B2GP-PLYP-D3(BJ)//ωB97X-D3(BJ) gives the gas-phase dissociative ionization e⁻ + WSF → WF⁺ + S + 2 e⁻ (remark: not checked against measurements) a 0 K thermochemical limit for the reaction of 13.77 eV.
PBE0-D3(BJ)//ωB97X-D3(BJ) predicts that the gas-phase dissociative ionization e⁻ + MoFCl5 → MoFCl4⁺ + Cl + 2 e⁻ (remark: not checked against measurements) has a 0 K thermochemical limit for the reaction of 10.63 eV.
ωB97M-V//ωB97X-D3(BJ) predicts that the gas-phase EI fragmentation CoCl₂ + e⁻ → [CoCl]⁺ + Cl + 2e⁻ (remark: not checked against measurements) has a 0 K thermochemical limit for the reaction of 12.91 eV.
r²SCAN-D4//ωB97X-D3(BJ) predicts that the gas-phase dissociative ionization e⁻ + MoCl5(SMe) → MoCl5 + SMe⁺ + 2 e⁻ (remark: not checked against measurements) has a 0 K thermochemical limit for the reaction of 9.91 eV.
ωB97M-V//ωB97X-D3(BJ) gives the gas-phase dissociative electron attachment e⁻ + TeCl(NEtMe) → TeCl + NEtMe⁻ (remark: not checked against measurements) a 0 K thermochemical limit for the reaction of 1.33 eV.
PBE0-D3(BJ)//ωB97X-D3(BJ) predicts that the gas-phase reaction e + InF₃ → InF₂ + F⁺ + 2e (remark: not checked against measurements) has a 0 K thermochemical limit for the reaction of 21.61 eV.
PBE0-D3(BJ)//ωB97X-D3(BJ) predicts that the gas-phase ion-pair formation e⁻ + Co(SiH3)(CO)3 → Co(CO)3⁺ + SiH3⁻ + e⁻ (remark: not checked against measurements; the double hybrid and the other functionals disagree) has a 0 K thermochemical limit for the reaction of 7.86 eV.
PBE0-D3(BJ)//ωB97X-D3(BJ) gives the gas-phase dissociative ionization e⁻ + HNEtMe → C2H5⁺ + NHMe + 2 e⁻ (parent molecule: ethylmethylamine) a 0 K thermochemical limit for the reaction of 11.47 eV.
PBE0-D3(BJ)//ωB97X-D3(BJ) gives the gas-phase dissociative electron attachment e⁻ + RhCp(C2Me2) → Rh(C2Me2)⁻ + Cp (C2Me2: 2-butyne) (remark: not checked against measurements) a 0 K thermochemical limit for the reaction of 3.35 eV.
PBE0-D3(BJ)//ωB97X-D3(BJ) gives the gas-phase dissociative ionization e⁻ + Sn(SH) → Sn + SH⁺ + 2 e⁻ (remark: not checked against measurements; an atom's spin-orbit lowering may be too small) a 0 K thermochemical limit for the reaction of 13.37 eV.
B2GP-PLYP-D3(BJ)//ωB97X-D3(BJ) gives the gas-phase dissociative ionization e⁻ + Si(NHSiMe3) → Si + NHSiMe3⁺ (rearranged) + 2 e⁻ (remark: not checked against measurements) a 0 K thermochemical limit for the reaction of 10.20 eV.
B2GP-PLYP-D3(BJ)//ωB97X-D3(BJ) predicts that the gas-phase dissociative ionization e⁻ + Zr(OMe) → Zr⁺ + OCH3 + 2 e⁻ (remark: not checked against measurements; spin-contaminated; an atom's spin-orbit lowering may be too small) has a 0 K thermochemical limit for the reaction of 11.35 eV.
PBE0-D3(BJ)//ωB97X-D3(BJ) gives electron-induced heterolytic cleavage of gas-phase Ag(OH) into the Ag cation and the OH anion (remark: not checked against measurements) a 0 K thermochemical limit for the reaction of 8.24 eV.
PBE0-D3(BJ)//ωB97X-D3(BJ) gives the gas-phase reaction e + NiPr → (CH₃)₂CN + H⁺ + 2e (parent molecule: isopropylnitrene) (remark: not checked against measurements) a 0 K thermochemical limit for the reaction of 14.81 eV.
r²SCAN-D4//ωB97X-D3(BJ) predicts that the gas-phase EI fragmentation PF₂Br + e⁻ → [PF₂]⁺ + Br + 2e⁻ (remark: not checked against measurements) has a 0 K thermochemical limit for the reaction of 12.05 eV.
r²SCAN-D4//ωB97X-D3(BJ) predicts that the gas-phase dissociative ionization e⁻ + Ge(vinyl)2 → Ge(vinyl)⁺ + C2H3 + 2 e⁻ (remark: not checked against measurements) has a 0 K thermochemical limit for the reaction of 9.96 eV.